Simulation summary

DFT-HSE06 run on tetragonal Ni₅Pt₄Ir [P4/mmm, No. 123] finished: calculated energy band gap = 0.0 eV
DFT-PBEsol run on monoclinic PtRhY [C2/m, No. 12] finished: DOS within ~0.4 eV of EF = 0.741 states/eV per atom